First-principles data

Within transition-state theory on rev-vdW-DF2//r²SCAN+rVV10, the reaction Hf(NMe2)4 → HfC8H24N4(H)* (in which the surface's O-H bond parts, with what it took from the surface in brackets; Hf(NMe2)4 = tetrakis(dimethylamido)hafnium) at a full inhibitor layer of butanoic acid (bound by nPrCOOH + OH* → C4H7O2* + H2O; 5.0 per nm²), less one molecule per cell, on a-HfO₂ (6.7 OH/nm²) (supercell area 1.19 nm², p_gas = 10 Pa) (remark: not checked against measurements; one patch of a glass that a learned potential made; with estimated vibrations) is found to have a log10 of the rate constant of the reaction from the adsorbed state in s⁻¹ (250 °C) of -0.8. Within transition-state theory on optB88-vdW//r²SCAN+rVV10, the reaction MoOCl3* + H2 → MoHCl3(OH)* on TiN(111), with a full layer of O in the places of the next N, and H on one O in three, carrying the product of O-H* + MoOCl4 → O-MoOCl3* + HCl (0.93 nm² cell, gas at 10 Pa) (remark: not checked against measurements; other bonds change too; the precursor's own reaction is doubtful; with estimated vibrations) is found to have a log10 of the rate constant of the reaction from the adsorbed state in s⁻¹ (250 °C) of -4.4. The reaction HfCl4 → HfCl3* + Cl* at a full inhibitor layer of 3-hexyne (bound by hexyne + H* → C6H11*; 2.8 per nm²) on OH-covered wurtzite CoO(0001) (5.7 bridging OH/nm²) as a model for the native oxide on Co (supercell area 1.40 nm², p_gas = 10 Pa) was studied in transition-state theory on rev-vdW-DF2//r²SCAN+rVV10 (remark: not checked against measurements; from a constrained structure, not a true saddle; the top may be a constrained point on the way into the layer; the top of the way in, as none of the reaction's own was located; this method nearly closes the oxide's gap; with estimated vibrations), where its log10 of the rate constant of the reaction from the adsorbed state in s⁻¹ (250 °C) equals 6.3. The reaction Hf(NMe2)4 → Hf(NMe2)3* + NMe2* (Hf(NMe2)4 = tetrakis(dimethylamido)hafnium) at a full inhibitor layer of butanethiol (bound by BuSH → C4H9S* + ½ H2; 5.3 per nm²) on tungsten (110) surface with an ordered (2×1) oxygen adlayer in three-fold hollows at half-monolayer coverage (supercell area 1.70 nm², p_gas = 10 Pa) was studied in transition-state theory on optB88-vdW//r²SCAN+rVV10 (remark: not checked against measurements; from a constrained structure, not a true saddle; with estimated vibrations), where its log10 of the rate constant of the reaction from the adsorbed state in s⁻¹ (250 °C) equals -52.5.